Computed values

DFT-PBE predicts that BAlSb2 [R3m] has a shear modulus (Hill average) of 40.36 GPa, a Young's modulus (Hill average) of 99.39 GPa, an elastic constant C11 of 111.0 GPa, an elastic constant C12 of 30.77 GPa, an elastic constant C13 of 30.92 GPa and an elastic constant C33 of 153.7 GPa.